Computed values

Compound	Symmetry	Functional	Result
FeBi$_{2}$	I4/mcm	r²SCAN	electric field gradient V$_{zz}$ at Fe 1.81 ×10²¹ V/m²; asymmetry parameter of the electric field gradient at Fe 0.34; electric field gradient V$_{zz}$ at Bi -30.5 ×10²¹ V/m²; asymmetry parameter of the electric field gradient at Bi 0.23; absolute value of the nuclear quadrupole coupling constant of bismuth 311 MHz; max. NQR freq. (Bi) 51.6 MHz
K$_{2}$Cr$_{3}$O$_{10}$	P2$_{1}$/c	r2SCAN + SOC	spin splitting of the valence band 0.00 meV; VB spin-splitting coefficient α 0.00 eV Å; SOC-induced conduction-band spin splitting 0.00 meV; SOC-induced spin-splitting parameter α (conduction band) 0.00 eV Å